First-principles data

an O vacancy near the interface of amorphous HfO2 on amorphous SiO2 (model 2), 1.2 Å into the amorphous SiO2 from interface 1, total charge 0, reaction: Si-Si + HF → Si-F + H-Si | RPBE (remark: one path at one site in one model; an end point may not be fully relaxed; may include a change elsewhere in the stack; the products have a lower arrangement; not checked against measurements) | EFS relative to neutral site + HF(g) 0.12 eV